First-principles data

crystal	space group	theory	result	experiment
KSrI3	Cmcm	r2SCAN+rVV10	mass density 3.95 g/cm3; decomposition energy ΔE_d (compound minus competing phases) 4 meV per atom; cohesive energy 3.30 eV atom⁻¹	-
LuCl3	R-3	HSE06+D3	calculated smallest direct band-gap energy E_g,dir 6.56 eV; mass density 4.18 g/cm3; decomposition energy ΔE_d (compound minus competing phases) -1164 meV per atom	LuCl3 (C2/m): density 3.98 g/cm³